An O atom (bonded to 1 Ga and 2 Zn at 1.81 to 2.00 Å) in amorphous InGaZnO_x (In/Ga/Zn molar ratio 1/1/2) (defect-free, melt-quenched sample 3) was studied in HSE06 on r2SCAN geometries (remark: such values missed their lab check; a learned potential made the glass), where its quadrupole coupling C_Q of ¹⁷O equals 4.36 MHz.
Interstitial B in 3R-MoS2 [R3m] was studied in DD-RSH-CAM (remark: a lower state may be missing; a charge may not be stable; this method missed its lab check), where its transition level above valence band (+1/0) equals 0.49 eV, its transition level below conduction band (+1/0) equals 0.90 eV, its transition level above valence band (0/-1) equals 0.58 eV and its transition level below conduction band (0/-1) equals 0.80 eV.